formula, space group, case, functional, 50% quantile of the κ_L-weighted phonon frequency distribution [cm^-1], 90% quantile of the κ_L-weighted phonon frequency distribution [cm^-1]
ordered In₀.₂₅Al₀.₇₅BO₃, "R32, rhombohedral", temperature: 600 K, r2SCAN, 101, 370
monoclinic lanthanum tantalate, "P2₁/c, monoclinic", temperature: 600 K, r2SCAN, 72, 383
MgScInS₄, "Imma, orthorhombic", temperature: 300 K, r2SCAN, 45, 123
CaAg2P4O12, P4/nbm, at 300 K, r2SCAN, 80, 491
BaSnSi3O9, P-6c2, at 600 K, r2SCAN, 53, 309
magnesium tetraphosphide (MgP₄), "P2₁/c, monoclinic", temperature: 600 K, r2SCAN, 72, 216
AgNi₂CoF₈, "Cmmm, orthorhombic", temperature: 300 K, r2SCAN+U, 78, 205
Cu₂NiSiO₅, "C2/m, monoclinic", temperature: 600 K, r2SCAN+U, 60, 202
SrBiMnFeO₆, "R3, rhombohedral", temperature: 300 K, r2SCAN+U, 47, 227
Al₂CS, "I4̄2d, tetragonal", temperature: 600 K, r2SCAN, 131, 268
potassium holmium tungstate (KHoW₂O₈), "C2/c, monoclinic", temperature: 600 K, r2SCAN, 58, 450
Sr₂Ca₂Sb₂O, "I4/mmm, tetragonal", temperature: 600 K, r2SCAN+rVV10, 54, 190